We ran r2SCAN-D4//ωB97X-D3(BJ) on the initial complex formed between TaF5 and N2H4 in the gas phase before protolytic cleavage to Ta(NH2NH)F4 and HF (multiplicity = 1) (remark: not checked against measurements) and found that its enthalpy at 298 K with respect to the infinitely separated reactants is -136.6 kJ/mol.
When wurtzite AlN with Mg on 8.33% of the cation sites and V on 4.17% of the cation sites (stress-free, one quasi-random Al42Mg4V2N48 cell, single domain) is calculated with HSE (remark: not checked against measurements), the C11 is 375 GPa, the C12 is 136 GPa, the C13 is 112 GPa, the C33 is 337 GPa and the C44 is 113 GPa.
We ran r2SCAN-D4//ωB97X-D3(BJ) on an intermediate in the gas-phase ligand-exchange reaction RhCl(CO)2 + SiH2Cl2 → RhH(CO)2 + SiHCl3 (multiplicity 1, with Rh–Cl (breaking) and Rh–H (forming) as its only reacting bonds) (remark: not checked against measurements) and found that its enthalpy at 298 K with respect to the infinitely separated reactants is -90.2 kJ/mol.
When the gallium–indium neutral-atom pair in isolation (head-on impact, CM-frame energies, lowest electronic state obtained) is calculated with scalar-relativistic r2SCAN (remark: not checked against measurements), the distance of closest approach at 1 eV is 1.969 Å, the distance of closest approach at 3 eV is 1.842 Å, the distance of closest approach at 10 eV is 1.621 Å, the distance of closest approach at 30 eV is 1.379 Å, the distance of closest approach at 100 eV is 1.115 Å and the distance of closest approach at 300 eV is 0.882 Å.